{"compound": "Ru (0001), bare", "system": "reaction HfCp(NMe2)3 → C11H22HfN3* + H* (by C-H scission; HfCp(NMe2)3 = (cyclopentadienyl)tris(dimethylamido)hafnium) at a full inhibitor layer of benzaldehyde (bound by benzaldehyde → C7H5O* + ½ H2; 2.5 per nm²), 1.57 nm² supercell", "method": "r2SCAN+rVV10", "atoms-in-molecules (AIM) charge of the reacting Ru atom at the transition state [e]": 0.15, "atoms-in-molecules (AIM) charge of the reacting C atom at the transition state [e]": 0.58, "atoms-in-molecules (AIM) charge of the reacting H atom at the transition state [e]": -0.13}